Simulation summary

molybdenum-doped tetragonal HfO2 (P42/nmc), 12.5% of cation sites occupied by Mo, with compensating vacancies on 6.25% of cation sites (stress-free, Hf26Mo4O64 SQS supercell, one configuration) was studied in r2SCAN+rVV10 (remark: this method missed its lab check; the tetragonal cell is distorted, and is tetragonal only on average), where its ε_r^S (static, mean) equals 34.5, its smallest principal static relative permittivity, strain-clamped equals 20.0, its middle principal static relative permittivity at fixed strain equals 37.9 and its largest principal low-frequency dielectric constant, clamped (fixed strain) equals 45.6.

The reaction C3H9Si* + H2 → C3H10Si + H* at a full inhibitor layer of (dimethylamino)trimethylsilane (bound by SiMe3(NMe2) → SiC3H9* + C2H6N*; 1.3 per nm²) on clean C54-TiSi2(001) surface (1.57 nm² supercell) was studied in r2SCAN+rVV10 (remark: this method missed its lab check on layers' densities and losses; a higher saddle may lie on the way; the slab has a lower form), where its ΔE‡ relative to the separated reactants equals 0.23 eV.